Computed values

Q: What does HSE06 give for a Sc interstitial defect (Scᵢ) in silicon-I (charge 0, spin 3/2, about Td symmetry, nucleus: Si with 4 Si at 2.35 to 2.36 Å, 5.96 Å from the atom with the most spin, mean of 12 alike) (remark: the ground state is unsure; sensitive to the k-mesh; the isotropic part lacks core polarization)?
A: The principal ²⁹Si hyperfine value (smallest in size) is -5.44 MHz, the principal ²⁹Si hyperfine value (middle in size) is -5.50 MHz and the principal ²⁹Si hyperfine value (largest in size) is -6.00 MHz.